Computed values

## Ni (Fm-3m, No. 225), gold impurity atom on the (111) facet, surface: unreconstructed (557), step type: A, terrace width: 12.0 Å, step length per Au: 7.3 Å, substitution site: mid-terrace Ni (top layer)
r²SCAN+rVV10 on rescaled PBEsol geometries results
magnetic moment of Au: 0.0 μB